Computed values

BeTe [F-43m] (in tension along [110], other stresses relaxed) was studied in GGA-PBEsol, where its true tensile stress σ at ε = 15% equals 10.0 GPa, its true tensile stress σ at ε = 17.5% equals 10.8 GPa, its true tensile stress σ at ε = 20% equals 11.4 GPa, its true tensile stress σ at ε = 22.5% equals 11.8 GPa, its true tensile stress σ at ε = 25% equals 12.0 GPa and its true tensile stress σ at ε = 27.5% equals 12.1 GPa.
intermetallic NbAl3 [No. 139] (D0₂₂ type, tensile loading along [100] superimposed on 2 GPa hydrostatic tension held fixed, remaining stresses relaxed, stress and strain referred to the hydrostatically stretched state) was studied in r²SCAN, where its true tensile stress σ at ε = 1% equals 2.16 GPa, its true tensile stress σ at ε = 2.5% equals 5.32 GPa, its true tensile stress σ at ε = 5% equals 10.3 GPa, its true tensile stress σ at ε = 7.5% equals 14.8 GPa, its true tensile stress σ at ε = 10% equals 18.7 GPa and its true tensile stress σ at ε = 12.5% equals 21.8 GPa.
Within GGA-PBEsol, an ordered alloy with P on 1 of 16 Cu sites in Cu [No. 225] (Cu15P (neutral, Im-3m), loaded in tension along [110] with the transverse and shear stresses relaxed) is found to have a true tensile stress σ at ε = 1% of 1.32 GPa, a true tensile stress σ at ε = 2.5% of 2.84 GPa, a true tensile stress σ at ε = 5% of 4.34 GPa, a true tensile stress σ at ε = 6.2% of 4.63 GPa, a true tensile stress σ at ε = 7.5% of 4.72 GPa and a true tensile stress σ at ε = 8.1% of 4.63 GPa.
An ordered alloy with Be on 1 of 8 In sites in indium phosphide (InP) [No. 216] (charge-neutral In7BeP8 cell with F-43m symmetry, under [111] uniaxial tensile stress, remaining stresses zero) was studied in r²SCAN, where its true tensile stress σ at ε = 1% equals 0.95 GPa, its true tensile stress σ at ε = 2.5% equals 2.40 GPa, its true tensile stress σ at ε = 5% equals 4.80 GPa, its true tensile stress σ at ε = 7.5% equals 7.02 GPa, its true tensile stress σ at ε = 8.8% equals 7.69 GPa and its true tensile stress σ at ε = 10% equals 8.22 GPa.
An ordered alloy with Zn on 1 of 16 Ru sites in Ru [P63/mmc] (neutral Ru15Zn cell of symmetry P-6m2, in tension along [0001], other stresses relaxed) was studied in r²SCAN (remark: run without spin, though a magnetic state lies lower at the highest stress), where its true tensile stress σ at ε = 15% equals 31.2 GPa and its true tensile stress σ at ε = 17.5% equals 29.9 GPa.
An ordered alloy with Pt on 1 of 16 Mo sites in Mo [No. 229] (charge-neutral Mo15Pt cell with Pm-3m symmetry, uniaxial tensile loading along [100], all other stress components relaxed to zero) was studied in GGA-PBEsol, where its true tensile stress σ at ε = 1% equals 3.16 GPa, its true tensile stress σ at ε = 2.5% equals 7.47 GPa, its true tensile stress σ at ε = 5% equals 13.6 GPa, its true tensile stress σ at ε = 7.5% equals 18.2 GPa, its true tensile stress σ at ε = 8.8% equals 19.7 GPa and its true tensile stress σ at ε = 10% equals 20.7 GPa.
zirconium nitride (ZrN) [No. 225] (strained along the (111) plane normal, no lateral cell relaxation) was studied in GGA-PBEsol (remark: past the first instability in r2SCAN), where its true tensile stress σ at ε = 36% equals 81.3 GPa, its true tensile stress σ at ε = 39% equals 83.4 GPa, its true tensile stress σ at ε = 42% equals 84.8 GPa, its true tensile stress σ at ε = 45% equals 85.2 GPa, its true tensile stress σ at ε = 48% equals 84.7 GPa and its true tensile stress σ at ε = 51% equals 83.1 GPa.
gallium nitride (GaN) [No. 216] (under uniaxial tension along [100], all other stress components relaxed) was studied in GGA-PBEsol (remark: past the first instability in r2SCAN), where its true tensile stress σ at ε = 35% equals 68.2 GPa, its true tensile stress σ at ε = 37.5% equals 69.7 GPa, its true tensile stress σ at ε = 40% equals 70.2 GPa, its true tensile stress σ at ε = 42.5% equals 69.6 GPa and its true tensile stress σ at ε = 45% equals 68.5 GPa.
SiC [F-43m] (in tension along [210], other stresses relaxed) was studied in r²SCAN, where its true tensile stress σ at ε = 30% equals 61.1 GPa, its true tensile stress σ at ε = 32.5% equals 60.6 GPa and its true tensile stress σ at ε = 35% equals 59.4 GPa.
AlN [F-43m] (in tension along [100], other stresses relaxed) was studied in RPBE (remark: past the first instability in r2SCAN), where its true tensile stress σ at ε = 22.5% equals 56.3 GPa, its true tensile stress σ at ε = 25% equals 62.0 GPa, its true tensile stress σ at ε = 27.5% equals 67.2 GPa, its true tensile stress σ at ε = 30% equals 71.7 GPa, its true tensile stress σ at ε = 32.5% equals 75.4 GPa and its true tensile stress σ at ε = 35% equals 78.3 GPa.
indium arsenide (InAs) [No. 216] (uniaxial tension along [111] superimposed on a constant hydrostatic pressure of 8 GPa, other stress components relaxed, stress and strain relative to the hydrostatic state) was studied in r²SCAN, where its true tensile stress σ at ε = 30% equals 18.3 GPa.
Within r²SCAN, intermetallic Al3Sc [No. 221] (L1_2 structure, uniaxial tension along [211], all other stress components relaxed) is found to have a true tensile stress σ at ε = 15% of 13.8 GPa.
niobium nitride (NbN) [No. 225] (strained along the (110) plane normal, no lateral cell relaxation) was studied in RPBE (remark: in r2SCAN the structure is unstable, or nearly so, even before it's strained), where its true tensile stress σ at ε = 36% equals 43.4 GPa, its true tensile stress σ at ε = 39% equals 43.2 GPa, its true tensile stress σ at ε = 42% equals 42.7 GPa and its true tensile stress σ at ε = 45% equals 42.1 GPa.
Within RPBE, BAs [No. 216] (under uniaxial tension along [211], all other stress components relaxed) is found to have a true tensile stress σ at ε = 1% of 2.80 GPa, a true tensile stress σ at ε = 2.5% of 6.78 GPa, a true tensile stress σ at ε = 5% of 12.7 GPa, a true tensile stress σ at ε = 7.5% of 17.8 GPa, a true tensile stress σ at ε = 10% of 21.8 GPa and a true tensile stress σ at ε = 12.5% of 24.7 GPa.
Within GGA-PBEsol, aluminum arsenide (AlAs) [No. 216] (uniaxial tension along [100] superimposed on a constant hydrostatic pressure of 4 GPa, other stress components relaxed, stress and strain relative to the hydrostatic state) (remark: past the first instability in r2SCAN) is found to have a true tensile stress σ at ε = 27.5% of 24.1 GPa, a true tensile stress σ at ε = 29% of 24.4 GPa, a true tensile stress σ at ε = 30% of 24.3 GPa, a true tensile stress σ at ε = 31.2% of 23.7 GPa and a true tensile stress σ at ε = 32.5% of 22.9 GPa.
SiO2 [No. 136] (rutile-type, pulled along [100] with all other stress components at zero) was studied in r²SCAN (remark: past the first instability in r2SCAN), where its true tensile stress σ at ε = 12.5% equals 32.0 GPa, its true tensile stress σ at ε = 15% equals 34.5 GPa, its true tensile stress σ at ε = 17.5% equals 35.7 GPa, its true tensile stress σ at ε = 20% equals 36.0 GPa, its true tensile stress σ at ε = 22.5% equals 35.3 GPa and its true tensile stress σ at ε = 25% equals 34.3 GPa.
P [Cmce] (black-phosphorus-type structure, axes a < c < b, in tension along [010], other stresses relaxed) was studied in optB88-vdW, where its true tensile stress σ at ε = 1% equals 0.43 GPa, its true tensile stress σ at ε = 2.5% equals 0.97 GPa and its true tensile stress σ at ε = 5% equals 1.60 GPa.
An ordered alloy with Mn on 1 of 16 W sites in W [No. 229] (charge-neutral W15Mn cell with Pm-3m symmetry, uniaxial tensile loading along [100], all other stress components relaxed to zero) was studied in r²SCAN, where its true tensile stress σ at ε = 1% equals 3.90 GPa, its true tensile stress σ at ε = 2.5% equals 9.27 GPa, its true tensile stress σ at ε = 5% equals 16.8 GPa, its true tensile stress σ at ε = 7.5% equals 22.5 GPa, its true tensile stress σ at ε = 10% equals 26.2 GPa and its true tensile stress σ at ε = 12.5% equals 28.4 GPa.
Within RPBE, intermetallic NiAl [No. 221] (stretched along [100] with all other stress components relaxed to a constant 2 GPa hydrostatic tension, stress and strain in excess of their hydrostatic values) is found to have a true tensile stress σ at ε = 15% of 7.44 GPa, a true tensile stress σ at ε = 17.5% of 8.52 GPa, a true tensile stress σ at ε = 20% of 9.55 GPa, a true tensile stress σ at ε = 22.5% of 10.7 GPa, a true tensile stress σ at ε = 25% of 12.2 GPa and a true tensile stress σ at ε = 27.5% of 14.1 GPa.
Within r²SCAN, CuPd [Pm-3m] (in tension along [100], other stresses relaxed) (remark: past the first instability in r2SCAN) is found to have a true tensile stress σ at ε = 3.1% of 1.33 GPa, a true tensile stress σ at ε = 3.8% of 1.45 GPa, a true tensile stress σ at ε = 4.4% of 1.55 GPa, a true tensile stress σ at ε = 5% of 1.60 GPa, a true tensile stress σ at ε = 5.6% of 1.64 GPa and a true tensile stress σ at ε = 6.2% of 1.65 GPa.
Within r²SCAN+rVV10, SnS2 [P-3m1] (1T polytype, in tension along [2-1-10], other stresses relaxed) (remark: past the first instability in r2SCAN+rVV10) is found to have a true tensile stress σ at ε = 17.5% of 11.0 GPa, a true tensile stress σ at ε = 20% of 11.4 GPa, a true tensile stress σ at ε = 22.5% of 11.8 GPa, a true tensile stress σ at ε = 25% of 12.1 GPa, a true tensile stress σ at ε = 27.5% of 12.2 GPa and a true tensile stress σ at ε = 30% of 12.2 GPa.
Be [No. 194] (under uniaxial tension along [10-10], all other stress components relaxed) was studied in GGA-PBEsol, where its true tensile stress σ at ε = 15% equals 30.3 GPa, its true tensile stress σ at ε = 17.5% equals 31.4 GPa, its true tensile stress σ at ε = 20% equals 31.7 GPa, its true tensile stress σ at ε = 22.5% equals 31.6 GPa and its true tensile stress σ at ε = 25% equals 31.0 GPa.